First-principles data

Crystal & Symmetry & Case & lab value & Theory & Remark & Result \\
\hline
monoclinic Ta$_2$Ag$_3$Pd & Pm, #6 & - & - & r2SCAN & - & compression modulus 173 GPa \\
CdHg3Te4 & Amm2 & - & - & HSE06 & - & computed band gap E$_g$ 0.25 eV \\
orthorhombic Ta$_3$W$_2$Ti & Cmm2, #35 & - & - & HISS & - & computed band gap E$_g$ 0.00 eV \\
rhombohedral VB$_3$ & R$\bar{3}$m, #166 & - & - & PBEsol & - & DOS near E$_F$ (about ±0.2 eV) 0.248 states/eV per atom; Hill-averaged shear modulus G$_H$ 181.4 GPa; aggregate Young's modulus Y (VRH) 437.6 GPa; elastic stiffness constant C$_{11}$ 585.5 GPa; elastic stiffness constant C$_{12}$ 123.1 GPa; elastic stiffness constant C$_{13}$ 172.8 GPa \\
tetragonal Ca$_2$OPo & P4/nmm, #129 & - & - & PET-MAD-S 1.6 (machine-learned potential) & - & elastic stiffness constant C$_{44}$ 18.68 GPa; Poisson's ratio (Voigt–Reuss–Hill average) 0.296 \\
rhombohedral BaPdSn$_2$ & R$\bar{3}$m, #166 & - & - & PBEsol & - & wavenumber of the lowest-lying optical phonon at the Brillouin zone centre (negative if imaginary) 77.96 1/cm; ab-plane electron-phonon resistivity at room temperature 18.03 μΩ cm; c-axis resistivity due to electron-phonon scattering at room temperature 37.05 μΩ cm; electron-phonon coupling constant λ 0.301; electronic mean free path at room temperature 10.21 nm \\
Sr2Ir3Au & R-3m & - & - & SG4 & - & DOS near E$_F$ (about ±0.2 eV) 0.933 states/eV per atom \\
Ge2As2S2Te3 & R3m & - & - & OFR2 & - & conduction-band effective mass 0.18 m_0 \\
rhombohedral Nb$_2$Ni$_3$Co & R$\bar{3}$m, #166 & - & - & MACE-MPA-0 (machine-learned potential) & - & compression modulus 220 GPa \\
NbRuCo2 & P4/mmm & - & - & HSE12s & - & wavenumber of the lowest-lying optical phonon at the Brillouin zone centre (negative if imaginary) 184.3 1/cm \\
rhombohedral ordered SnS$_{0.25}$Te$_{0.75}$ & R$\bar{3}$m, #166 & - & - & r2SCAN & - & ρ 6.125 g/cm³; average nearest-neighbor distance ⟨d$_{NN}$⟩ 3.089 Å; cell parameter a 4.410 Å; c-axis lattice parameter 42.97 Å; avg. NN distance at the Sn site (6 neighbors) 3.115 Å \\
MgZn3Se2STe & Pm & - & - & PBEsol & - & Hill-averaged shear modulus G$_H$ 23.73 GPa; aggregate Young's modulus Y (VRH) 62.67 GPa; max. Γ phonon freq. (computed cell) 313.1 1/cm; MgZn$_3$Se$_3$Te–MgZn$_3$S$_3$Te mixing energy (Amm2 endmembers as reference) 8.242 meV atom⁻¹; Poisson's ratio (Voigt–Reuss–Hill average) 0.321; longitudinal sound speed in the polycrystalline material 4.376 km/s \\
TaTiSi2C4 & P3m1 & - & - & PBEsol & - & elastic stiffness constant C$_{33}$ 362.3 GPa; elastic stiffness constant C$_{44}$ 41.66 GPa; Poisson's ratio (Voigt–Reuss–Hill average) 0.328; longitudinal sound speed in the polycrystalline material 7.238 km/s; transverse sound velocity v$_t$ of the polycrystalline aggregate 3.663 km/s; Debye temperature (elastic) 535.3 K \\
NbCu2 & Immm & - & - & HSE06 & - & wavenumber of the lowest-lying optical phonon at the Brillouin zone centre (negative if imaginary) 116.4 1/cm \\
rhombohedral ZnAl$_4$P$_4$S & R3m, #160 & - & - & DD-PBE0 & - & computed direct band gap 3.171 eV \\
AlB2-type hafnium diboride & P6/mmm, #191 & - & resistivity 11 μΩ cm & PBEsol & - & bulk resistivity at room temperature 4.7 μΩ cm \\
rhombohedral LaPdAg$_2$ & R3m, #160 & on the lattice of LaPdCu2 & - & optB88-vdW & - & computed band gap E$_g$ 0.00 eV \\
In4Al3Sb6As & R3m & - & - & PET-OMAD-S (machine-learned potential) & - & elastic stiffness constant C$_{44}$ 20.35 GPa; Poisson's ratio (Voigt–Reuss–Hill average) 0.293; theoretical Vickers hardness (H$_v$, empirical model) 3.367 GPa; longitudinal sound speed in the polycrystalline material 3.864 km/s; transverse sound velocity v$_t$ of the polycrystalline aggregate 2.089 km/s; Debye temperature (elastic) 220.4 K \\
tetragonal NaAgCaSnS$_4$ & I$\bar{4}$, #82 & - & - & HSE06 & - & computed direct band gap 2.704 eV; reciprocal of the direction-averaged inverse hole effective mass 1.189 m_0 \\
TlPbGaF6 & P3 & - & - & r2SCAN & - & compression modulus 20 GPa \\
rhombohedral SrPt$_4$O$_8$ & R$\bar{3}$m, #166 & on the lattice of SrNi4O8 & - & rMS-RPBEl & - & DOS near E$_F$ (about ±0.4 eV) 0.574 states/eV per atom \\
orthorhombic Sr$_2$CdAsSb & Cmc2$_1$, #36 & +1.5% biaxial strain in the (010) plane, other dimensions held & - & HSE06 & - & wavenumber of the lowest-lying optical phonon at the Brillouin zone centre (negative if imaginary) 51.19 1/cm \\
Ta2CrMn & P4/mmm & - & - & HISS & - & computed band gap E$_g$ 0.00 eV \\
hexagonal bismuth selenobromide & P6$_3$mc, #186 & +1.5% biaxial strain in the (0001) plane & - & PET-MAD-S 1.6+D3(BJ) (machine-learned potential) & - & wavenumber of the lowest-lying optical phonon at the Brillouin zone centre (negative if imaginary) 20.06 1/cm \\
rhombohedral AuAlSe$_2$ & R$\bar{3}$m, #166 & on the lattice of AuAlS2 & - & MS-PBEl & - & computed direct band gap 2.157 eV \\
orthorhombic TaTiMo$_2$ & Cmmm, #65 & - & - & optPBE-vdW & - & computed band gap E$_g$ 0.00 eV \\
trigonal BaGaPO & P3m1, #156 & - & - & TM & - & reciprocal of the direction-averaged inverse hole effective mass 0.254 m_0 \\
monoclinic MgPb$_2$SnSe$_4$ & P2/m, #10 & - & - & MACE-MPA-0 (machine-learned potential) & - & Debye temperature (elastic) 193.8 K \\
trigonal RbMgInBr$_6$ & P312, #149 & - & - & r2SCAN & - & volume 35.8 Å^3/atom \\
tetragonal CaPtSn & P4/nmm, #129 & - & - & HISS & - & computed band gap E$_g$ 0.00 eV \\
ScAsSe3 & P21/m & - & - & r2SCAN & doubtful & conduction-band effective mass 0.20 m_0 \\
orthorhombic Mn$_2$RhB$_2$ & Cmmm, #65 & - & - & PBEsol+DMFT & - & largest screened d-shell local moment in the paramagnetic phase 2.368 Bohr magnetons; largest instantaneous d-electron local moment 2.884 Bohr magnetons \\